First-principles data

2H-TaS<sub>2</sub>, Bi<sub>Ta</sub> defect, Bi doping level: 5.56% by r²SCAN+D3(BJ) → lattice parameter a 3.352 Å, cell length c 12.12 Å, mean distance between the dopant and its 6 nearest neighbours 2.690 Å, relative change in mean atomic volume 2.287 %
Heusler NbRu<sub>2</sub>Al, Mo<sub>Nb</sub> defect, sublattice concentration 1/8 by r2SCAN meta-GGA → electronic density of states near the Fermi level (within about 0.4 eV) 0.224 states/eV per atom
Zr<sub>3</sub>S<sub>5</sub>Te, Sb<sub>S</sub> defect (site 1 of 2) in a sheet, sublattice concentration 1/20 by mTASK → calculated largest gap near E<sub>F</sub> 1.073 eV, calculated HOMO-LUMO energy gap ΔE<sub>HL</sub> 0.000 eV
Pd<sub>4</sub>Ga<sub>3</sub>Ge [R3], V<sub>Ge</sub><sup>0</sup> defect, 32-atom supercell by HISS → electronic density of states near the Fermi level (within about 0.4 eV) 0.235 states/eV per atom
Ti<sub>3</sub>GeC [Cmcm], (110) slab, d<sub>slab</sub> = 12.1 Å by HSEsol → electronic density of states near the Fermi level (within about 0.2 eV) 0.493 states/eV per atom
CaRuGa<sub>2</sub> [Pnma], (001) slab, d<sub>slab</sub> = 8.8 Å by HISS → calculated band gap 0.0 eV
Hf3CSb [Cmcm], (100) surface, 3.5 Å film by HSE06 hybrid DFT → calculated band gap 0.0 eV
HfTi<sub>7</sub>N<sub>8</sub> [C2/m], O<sub>N</sub> defect (site 2 of 4), O doping level: 6.25% by r2SCAN meta-GGA → electronic density of states near the Fermi level (within about 0.4 eV) 0.406 states/eV per atom
ZnHfN<sub>2</sub> [P3m1], Ge<sub>N</sub> defect (6-fold site), sublattice concentration 1/18 by DFT-LDA → total spin moment per cell 1 Bohr magnetons, max. atomic spin moment m<sub>s</sub> 0.359 Bohr magnetons
YbAsO<sub>4</sub> [I4<sub>1</sub>/amd] by DFT (PBEsol) → G<sub>H</sub> 66.76 GPa, Young's modulus (Voigt–Reuss–Hill average) 174.6 GPa, stiffness matrix element C11 268.2 GPa, stiffness matrix element C12 49.07 GPa, stiffness matrix element C13 102.0 GPa, stiffness matrix element C33 348.3 GPa
MgCdSSe [Cm], neutral Cd interstitial, 36-atom cell, from the pure elements by MACE-MPA-0 (machine-learned potential) → energy of formation 2.2 eV
monoclinic Eu<sub>2</sub>O<sub>3</sub>, La<sub>Eu</sub> defect (site 3 of 3), sublattice concentration 1/12 by DFT (PBEsol) → lattice parameter a 13.98 Å, unit cell dimension b 3.606 Å, cell length c 8.762 Å, mean distance between the dopant and its 6 nearest neighbours 2.440 Å, relative change in mean atomic volume 1.075 %